First-principles data

Q: What does LAK with a full core hole on r2SCAN geometries give for an O atom (neighbours Ga at 1.86 Å (which has 4 O), In at 2.04 Å (5 O), In at 2.31 Å (5 O); 1.98 Å from the defect) at an O vacancy (charge +2; the missing O was bonded to 1 In and 2 Ga; nearest metals Ga at 2.2 Å, In at 2.2 Å, Ga at 2.8 Å, Zn at 3.0 Å and In at 3.1 Å) in amorphous 2:3:1 indium-gallium-zinc oxide (spectral broadening 1 eV, measured ZnO peak used as the energy calibration standard) (remark: such values missed their lab check; a learned potential made the glass)?
A: The photon energy at which the O K-edge absorption cross section first reaches 0.25 Mb is 531.34 eV, the centroid energy of the O K-edge absorption spectrum between 528 and 548 eV is 538.44 eV, the oxygen K-edge absorption peak energy (1st of 4 peaks) is 532.6 eV, the O K-edge photoabsorption peak location (no. 2 of 4) is 539.2 eV, the O K-edge XAS peak energy E_peak (3rd of 4) is 541.2 eV and the energy of the 4th of 4 peaks in the oxygen K-edge X-ray absorption spectrum is 544.8 eV.

Q: What does r2SCAN with a full core hole give for an O atom (neighbours Zn at 1.98 Å (which has 4 O), Zn at 1.99 Å (4 O), Zn at 2.00 Å (4 O), Zn at 2.06 Å (4 O)) in amorphous oxide of In and Zn in the atomic ratio 1:5 (non-defective cell, melt-quench realization 1, spectrum broadened by 1 eV, photon energies calibrated using the experimental ZnO peak) (remark: such values missed their lab check; a learned potential made the glass)?
A: The photon energy at which the O K-edge absorption cross section first reaches 0.25 Mb is 532.09 eV, the centroid energy of the O K-edge absorption spectrum between 528 and 548 eV is 538.41 eV, the oxygen K-edge absorption peak energy (1st of 3 peaks) is 534.7 eV, the O K-edge photoabsorption peak location (no. 2 of 3) is 540.8 eV and the O K-edge XAS peak energy E_peak (3rd of 3) is 546.3 eV.

Task: estimate the r2SCAN with a full core hole result for an O atom (neighbours In at 2.11 Å (which has 5 O), In at 2.16 Å (5 O), In at 2.19 Å (6 O), In at 2.31 Å (6 O); 2.42 Å from the defect) at an O vacancy (charge 0; the missing O was bonded to 4 In; nearest metals In at 2.0 Å, In at 2.0 Å, In at 2.5 Å, In at 2.6 Å and In at 3.3 Å) in amorphous oxide of In and Zn in the atomic ratio 2:1 (spectral broadening 1 eV, measured ZnO peak used as the energy calibration standard) (remark: such values missed their lab check; a learned potential made the glass; it may ionize in a larger cell; includes a lasting rearrangement of the glass).
Answer: photon energy at which the O K-edge absorption cross section first reaches 0.25 Mb 531.35 eV, centroid energy of the O K-edge absorption spectrum between 528 and 548 eV 538.08 eV, oxygen K-edge absorption peak energy (1st of 3 peaks) 533.2 eV, O K-edge photoabsorption peak location (no. 2 of 3) 537.3 eV and O K-edge XAS peak energy E_peak (3rd of 3) 539.5 eV

Q: What does r2SCAN with a full core hole give for an O atom (neighbours In at 2.10 Å (which has 5 O), In at 2.12 Å (5 O), In at 2.30 Å (6 O), In at 2.31 Å (5 O); 2.43 Å from the defect) at an O vacancy (charge 0; the missing O was bonded to 4 In; nearest metals In at 1.9 Å, In at 2.3 Å, In at 2.5 Å, In at 2.7 Å and Zn at 3.1 Å) in amorphous In-Zn oxide (In:Zn = 5:1) (1 eV broadening, energy scale calibrated to ZnO's measured peak) (remark: such values missed their lab check; a learned potential made the glass; it may ionize in a larger cell)?
A: The photon energy at which the O K-edge absorption cross section first reaches 0.25 Mb is 531.34 eV, the centroid energy of the O K-edge absorption spectrum between 528 and 548 eV is 538.12 eV, the oxygen K-edge absorption peak energy (1st of 3 peaks) is 533.0 eV, the O K-edge photoabsorption peak location (no. 2 of 3) is 535.6 eV and the O K-edge XAS peak energy E_peak (3rd of 3) is 539.7 eV.

Task: estimate the LAK with a full core hole on r2SCAN geometries result for an O atom (neighbours Ga at 1.84 Å (which has 4 O), Zn at 2.01 Å (3 O), Zn at 2.07 Å (4 O), In at 2.23 Å (6 O); 2.29 Å from the defect) at an O vacancy (charge +2; the missing O was bonded to 1 Ga and 2 Zn; nearest metals Zn at 2.0 Å, Ga at 2.4 Å, Zn at 2.7 Å, Zn at 2.8 Å and Ga at 3.3 Å) in amorphous 2:1:3 indium-gallium-zinc oxide (spectral broadening 1 eV, measured ZnO peak used as the energy calibration standard) (remark: such values missed their lab check; a learned potential made the glass; includes a lasting rearrangement of the glass).
Answer: photon energy at which the O K-edge absorption cross section first reaches 0.25 Mb 532.11 eV, centroid energy of the O K-edge absorption spectrum between 528 and 548 eV 538.55 eV, oxygen K-edge absorption peak energy (1st of 3 peaks) 533.5 eV, O K-edge photoabsorption peak location (no. 2 of 3) 537.5 eV and O K-edge XAS peak energy E_peak (3rd of 3) 546.7 eV

Q: What does r2SCAN with a full core hole give for an O atom (neighbours In at 2.07 Å (which has 5 O), In at 2.10 Å (5 O), In at 2.18 Å (5 O), In at 2.46 Å (6 O)) in amorphous 5:1:3 indium-gallium-zinc oxide (non-defective cell, melt-quench realization 5, spectrum broadened by 1 eV, photon energies calibrated using the experimental ZnO peak) (remark: such values missed their lab check; a learned potential made the glass)?
A: The photon energy at which the O K-edge absorption cross section first reaches 0.25 Mb is 531.47 eV, the centroid energy of the O K-edge absorption spectrum between 528 and 548 eV is 538.25 eV, the oxygen K-edge absorption peak energy (1st of 2 peaks) is 533.0 eV and the O K-edge photoabsorption peak location (no. 2 of 2) is 537.5 eV.

Q: What does r2SCAN with a full core hole give for an O atom (of a hydroxyl; neighbours Zn at 1.99 Å (which has 4 O), Ga at 2.05 Å (6 O), Zn at 2.08 Å (5 O); H at 0.969 Å; 0.97 Å from the defect) at interstitial H (charge +1; as a hydroxyl; nearest metals Zn at 2.3 Å, Ga at 2.5 Å, Zn at 2.5 Å, In at 2.7 Å and Ga at 2.9 Å) in amorphous 2:1:2 indium-gallium-zinc oxide (spectral broadening 1 eV, measured ZnO peak used as the energy calibration standard) (remark: such values missed their lab check; a learned potential made the glass)?
A: The photon energy at which the O K-edge absorption cross section first reaches 0.25 Mb is 533.64 eV, the centroid energy of the O K-edge absorption spectrum between 528 and 548 eV is 539.68 eV, the oxygen K-edge absorption peak energy (1st of 4 peaks) is 535.7 eV, the O K-edge photoabsorption peak location (no. 2 of 4) is 540.2 eV, the O K-edge XAS peak energy E_peak (3rd of 4) is 542.5 eV and the energy of the 4th of 4 peaks in the oxygen K-edge X-ray absorption spectrum is 546.6 eV.

Task: estimate the r2SCAN with a full core hole result for an O atom (neighbours Ga at 1.82 Å (which has 4 O), Ga at 1.88 Å (4 O), Zn at 1.99 Å (4 O)) in amorphous oxide of Ga and Zn in the atomic ratio 5:1 (non-defective cell, melt-quench realization 3, spectrum broadened by 1 eV, photon energies calibrated using the experimental ZnO peak) (remark: such values missed their lab check; a learned potential made the glass).
Answer: photon energy at which the O K-edge absorption cross section first reaches 0.25 Mb 532.80 eV, centroid energy of the O K-edge absorption spectrum between 528 and 548 eV 538.75 eV, oxygen K-edge absorption peak energy (1st of 4 peaks) 534.6 eV, O K-edge photoabsorption peak location (no. 2 of 4) 537.3 eV, O K-edge XAS peak energy E_peak (3rd of 4) 543.6 eV and energy of the 4th of 4 peaks in the oxygen K-edge X-ray absorption spectrum 546.2 eV

Task: estimate the r2SCAN with a full core hole result for an O atom (of a hydroxyl; neighbours Zn at 2.01 Å (which has 4 O), Zn at 2.09 Å (4 O), Zn at 2.18 Å (4 O); H at 0.969 Å; 0.97 Å from the defect) at interstitial H (charge +1; as a hydroxyl; nearest metals Zn at 2.6 Å, Zn at 2.7 Å, Zn at 2.8 Å, Zn at 3.0 Å and Zn at 3.0 Å) in amorphous oxide of Ga and Zn in the atomic ratio 1:5 (spectral broadening 1 eV, measured ZnO peak used as the energy calibration standard) (remark: such values missed their lab check; a learned potential made the glass; includes a lasting rearrangement of the glass).
Answer: photon energy at which the O K-edge absorption cross section first reaches 0.25 Mb 533.52 eV, centroid energy of the O K-edge absorption spectrum between 528 and 548 eV 539.21 eV, oxygen K-edge absorption peak energy (1st of 2 peaks) 536.0 eV and O K-edge photoabsorption peak location (no. 2 of 2) 544.7 eV

Q: What does r2SCAN with half a core hole give for an O atom (neighbours Ga at 1.83 Å (which has 4 O), Ga at 1.95 Å (5 O), Ga at 2.00 Å (4 O), In at 2.62 Å (6 O)) in amorphous oxide of In and Ga in the atomic ratio 1:5 (non-defective cell, melt-quench realization 5, spectrum broadened by 1 eV, photon energies calibrated using the experimental ZnO peak) (remark: such values missed their lab check; a learned potential made the glass)?
A: The photon energy at which the O K-edge absorption cross section first reaches 0.25 Mb is 532.55 eV, the centroid energy of the O K-edge absorption spectrum between 528 and 548 eV is 539.30 eV, the oxygen K-edge absorption peak energy (1st of 3 peaks) is 535.3 eV, the O K-edge photoabsorption peak location (no. 2 of 3) is 541.0 eV and the O K-edge XAS peak energy E_peak (3rd of 3) is 542.9 eV.

Q: What does r2SCAN with a full core hole give for an O atom (neighbours In at 2.12 Å (which has 5 O), In at 2.21 Å (5 O), In at 2.21 Å (6 O), In at 2.23 Å (6 O); 2.67 Å from the defect) at an O vacancy (charge 0; the missing O was bonded to 4 In; nearest metals In at 1.8 Å, In at 2.0 Å, In at 2.4 Å, In at 2.6 Å and In at 3.3 Å) in amorphous In-Ga oxide (In:Ga = 3:1) (1 eV broadening, energy scale calibrated to ZnO's measured peak) (remark: such values missed their lab check; a learned potential made the glass; it may ionize in a larger cell)?
A: The photon energy at which the O K-edge absorption cross section first reaches 0.25 Mb is 531.51 eV, the centroid energy of the O K-edge absorption spectrum between 528 and 548 eV is 538.34 eV, the oxygen K-edge absorption peak energy (1st of 2 peaks) is 533.5 eV and the O K-edge photoabsorption peak location (no. 2 of 2) is 538.3 eV.

Q: What does r2SCAN with a full core hole give for an O atom (neighbours Ga at 1.85 Å (which has 4 O), Zn at 1.99 Å (4 O), In at 2.04 Å (5 O)) in low-density amorphous InGaZnO4 (4.75 g/cm³) (non-defective cell, melt-quench realization 6, spectrum broadened by 1 eV, photon energies calibrated using the experimental ZnO peak) (remark: such values missed their lab check; a learned potential made the glass)?
A: The photon energy at which the O K-edge absorption cross section first reaches 0.25 Mb is 531.83 eV, the centroid energy of the O K-edge absorption spectrum between 528 and 548 eV is 538.53 eV, the oxygen K-edge absorption peak energy (1st of 4 peaks) is 535.0 eV, the O K-edge photoabsorption peak location (no. 2 of 4) is 538.2 eV, the O K-edge XAS peak energy E_peak (3rd of 4) is 542.7 eV and the energy of the 4th of 4 peaks in the oxygen K-edge X-ray absorption spectrum is 545.5 eV.